{"compound": "NH₂/NH-terminated amorphous Si₃N₄ (4.3 NH₂/nm², 4.3 NH/nm²)", "system": "reaction N-[C4H8O]* + RuCp2 → N-Ru(C5H5)* + [C4H8O]C5H5* (RuCp2 = bis(cyclopentadienyl)ruthenium) at a full inhibitor layer of butanal (bound by butanal → C4H8O*; 0.9 per nm²), 1.16 nm² slab cell, gas phase at 10 Pa", "method": "transition-state theory on rev-vdW-DF2//r2SCAN+rVV10", "remark": "not checked against measurements; a higher saddle may lie on the way; from a constrained structure, not a true saddle; its edge-sharing tetrahedra may be unusually reactive; one patch of a glass that a learned potential made; the slab has a lower form; with estimated vibrations", "log10 k_fwd (k_fwd in s⁻¹, adsorbed reactant) at 250 °C": -23.5}